BiSbS₃ (Cm)
functional: PET-OMAD-S+D3(BJ) (machine-learned potential)
remark: doubtful: the cell and its end members may not have kept one structure
ΔE_mix vs. C2/m Sb₂S₃ and C2/m Bi₂S₃: 3.397 meV/atom